Rh3IrMg4 [R-3m], (10-10)-oriented surface, d_slab = 6.3 Å by SevenNet-l3i5 (machine-learned potential) => surface energy γ 1.62 J/m^2
InAg4Au, (100)-oriented film, thickness t ≈ 13 Å (ordered-cell indices), Ni substitution at the outermost Ag sites by HSE06 => calculated energy band gap 0.00 eV
Ni5ZrB2 [Immm], (100)-oriented surface, d_slab = 6.7 Å by HSE06 => density of electronic states g(E) within roughly 0.2 eV on either side of the Fermi level 0.360 states/eV per atom
MgYSc2O [P4/mmm], neutral Sc interstitial, 30-atom cell, from the pure elements by PBEsol => defect formation energy 3.73 eV
Cs2PoAt6 [Fm-3m], (111) surface, 6.9 Å film by HSE06 => mean nearest-neighbour distance 3.311 Å, height difference between the highest and lowest nuclei in the film 3.596 Å, smallest interatomic separation 3.099 Å
Ni9Hf4Ti5 [P31m] by r²SCAN => E_form -0.40 eV atom⁻¹
BiInPt2Hf2 [I-42d], V_Hf[0] center, 24-atom host supercell by LDA => calculated max. energy gap near EF 0.649 eV, calculated E_LUMO − E_HOMO 0.000 eV
NiPtCo4 [P6/mmm], (11-20)-oriented surface, d_slab = 6.0 Å by r²SCAN => electron work function 4.91 eV
HfCuScSe4 [Imma], Co_Cu center, 1 out of 4 by r²SCAN+rVV10 (remark: doubtful: the moment doesn't fit the electron count, so bands are partly filled on this k-mesh) => M_tot per cell 2.376 μ_B, highest spin moment of any atom 2.104 μ_B
La2Rh2In3 [C2/m], (100) surface, 4.7 Å film by HSE06 => calculated energy band gap 0.00 eV
Bi2Y3S [P-3m1], Fe_Bi center, 1 out of 8 by r²SCAN => density of electronic states g(E) within roughly 0.4 eV on either side of the Fermi level 0.391 states/eV per atom
Sn2Ti2Sc2O [I4/mmm], N_i[0] center, 35-atom host supercell by PBEsol => density of electronic states g(E) within roughly 0.4 eV on either side of the Fermi level 0.748 states/eV per atom
CaSrSi [P31m], N_i[0] center, 27 atoms per supercell, pure elements as reference by r²SCAN (remark: doubtful: it includes the strain energy of another functional's geometry) => defect formation energy -1.46 eV
Sr3Au4Cu2 [C2/m], (001) surface, 8.4 Å film by HSE12s => calculated energy band gap 0.00 eV
VZr2N3 [Immm] by MACE-MPA-0 (machine-learned potential) (remark: without LO-TO splitting) => highest optical phonon frequency at Γ 526 cm-1
NiC2N2S2 [C2/m], C_i[0] center, 42 atoms per supercell, pure elements as reference by PET-OMat-S (machine-learned potential) (remark: doubtful: it includes the strain energy of another functional's geometry) => defect formation energy 2.43 eV
Sn2MgO5 [Cmc2_1], V_Sn[0] center (site 2 of 2), 32-atom host supercell by PBEsol (remark: doubtful: the cell isn't fully relaxed) => M_tot per cell 2 μ_B, highest spin moment of any atom 0.547 μ_B
AcHO2 [P2_1], (100)-oriented surface, d_slab = 12.7 Å by PBEsol => valence band maximum below the vacuum level 4.51 eV
Cs3Bi3S3Te2Se [Cm] by MACE-MPA-0 (machine-learned potential) => E_form -0.72 eV atom⁻¹
CV2 [P-3m1] by MN15-L => density of electronic states g(E) within roughly 0.4 eV on either side of the Fermi level 0.451 states/eV per atom
Ti2HfC3 [I4/mmm] by r²SCAN+D3(BJ)+SOC => density of electronic states g(E) within roughly 0.4 eV on either side of the Fermi level 0.132 states/eV per atom
SnZnTi6 [Pm-3] by PBEsol => density of electronic states g(E) within roughly 0.4 eV on either side of the Fermi level 1.308 states/eV per atom
AlIn2NiIr2Ti3 [Amm2] by r²SCAN+rVV10 => atomic volume 15.7 Å³/atom
Au2MgSrGe2 [P-3m1], (11-20)-oriented surface, d_slab = 11.1 Å by PBEsol => electron work function 3.97 eV
SnIn2PdCu5Sb [Pm] by r²SCAN => atomic volume 17.3 Å³/atom
ZrHfMg2N4 [P2/m], Y_Zr center, 1 out of 4 by HSE06 => calculated max. energy gap near EF 2.180 eV, calculated E_LUMO − E_HOMO 0.000 eV
Pt6Al3In5Si [R3] by MACE-MPA-0 (machine-learned potential) => Hill-averaged shear modulus GH 29.20 GPa, Hill-averaged Young's modulus 80.29 GPa, highest Γ-point phonon frequency of the simulation cell 292.2 cm-1, mixing energy relative to Pt6In8Si and Pt6Al8Si in the R-3 structure 71.19 meV per atom, νH 0.375, longitudinal acoustic velocity (polycrystalline average) 3.642 km s⁻¹
KBiSeTe [R3m], (11-20) surface, 8.7 Å film by HSE06 => calculated energy band gap 2.23 eV
NiFe5B6 [Amm2] by N12 => density of electronic states g(E) within roughly 0.4 eV on either side of the Fermi level 0.726 states/eV per atom, spin polarisation near the Fermi level -36.12 %, highest spin moment of any atom 0.949 μ_B
HgCdRbCsSb2 [P3m1], H_i[0] center, 24 atoms per supercell, pure elements as reference by TM (remark: doubtful: it includes the strain energy of another functional's geometry) => defect formation energy 0.82 eV
Cr3Mo4 [Cmmm], Pb_Mo center (14-fold site), 1 out of 16 by r²SCAN => density of electronic states g(E) within roughly 0.4 eV on either side of the Fermi level 0.873 states/eV per atom
Bi3In3S8 [R-3m] by TM => density of electronic states g(E) within roughly 0.4 eV on either side of the Fermi level 0.240 states/eV per atom